Computed values

We ran phonons at Γ and the response to a field (r²SCAN) on Ag₂MgSiSe₄ (space group I-4, No. 82) (temperature: 600, bands: hse06, carriers: electrons, doping: 19) and found that its static dielectric constant used in AMSET is 8.7 and its effective polar phonon energy is 24 meV.

We ran phonons at Γ and the response to a field (r²SCAN) on ZnAlAsSe (space group R3m, No. 160) and found that its static dielectric constant used in AMSET is 10.0 and its effective polar phonon energy is 35 meV.

When Sb₂S₃ (space group Pnma, No. 62) is calculated with phonons at Γ and the response to a field (r²SCAN+rVV10), the static dielectric constant used in AMSET is 68.1 and the effective polar phonon energy is 25 meV.

When GeSe₂ (space group I-42d, No. 122) is calculated with phonons at Γ and the response to a field (r²SCAN), the static dielectric constant used in AMSET is 9.3 and the effective polar phonon energy is 21 meV.

We ran phonons at Γ and the response to a field (r²SCAN) on LuZnGaO₄ (space group R3m, No. 160) and found that its static dielectric constant used in AMSET is 12.8 and its effective polar phonon energy is 66 meV.

When RhTe₆I₃ (space group R-3c, No. 167) is calculated with phonons at Γ and the response to a field (r²SCAN+rVV10), the static dielectric constant used in AMSET is 23.6 and the effective polar phonon energy is 14 meV.

We ran phonons at Γ and the response to a field (r²SCAN+rVV10) on BiIn₃S₆ (space group P2₁/m, No. 11) and found that its static dielectric constant used in AMSET is 43.9 and its effective polar phonon energy is 23 meV.

When rhombohedral Al₄C₃ is calculated with phonons at Γ and the response to a field (r²SCAN+rVV10), the static dielectric constant used in AMSET is 15.8 and the effective polar phonon energy is 79 meV.